{"formula": "V6CrGe", "sg": "P3", "xc": "DFT-PBEsol", "cell volume per atom [Å³/atom]": 12.9}